{"formula": "Ag2Sn2SiGeSe8", "sg": "C2", "xc": "HSE06", "remark": "doubtful: the cell and its end members may not have kept one structure", "ΔE_mix vs. I-4 AgSnSiSe4 and I-4 AgSnGeSe4 [meV/atom]": 0.242}